r2SCAN meta-GGA predicts that a TlSc3O5(101) slab (space group Pnma) has a specific surface energy of 0.9 J/m2.
r2SCAN+U gives the (10-10) surface of Ba4Mn4CrO4(SO4)7 (space group P3) a specific surface energy of 0.6 J/m2.